Calculated properties

compound  symmetry  case  method  remark  result
aqueous H2O2 oxidation, with HF participating, of the Ge–Si bond in a cluster mimicking SiGe (Ge(OH)3-SiH3)  -  extra explicit H2O: 3, etchant: 1 M and preassociated, oxidation: multistep  ωB97M-V/C-PCM//B3LYP-D4  this method missed its lab check  Gibbs energy of the product complex relative to the separated reactants (25 °C) -436.1 kJ/mol
titanium monocarbide  Fm-3m, cubic  interstitial Os atom  optB86b-vdW on r2SCAN geometries  not checked against measurements  solution energy (against bulk Os) 8.76 eV